Bi2SeSr4 [I4/mmm] was studied in r2SCAN, where its reciprocal of the direction-averaged inverse hole effective mass equals 0.207 m₀.

CO2-I (at p = 1.5 GPa) was studied in MS2 (remark: doubtful), where its reciprocal of the direction-averaged inverse hole effective mass equals 4.291 m₀.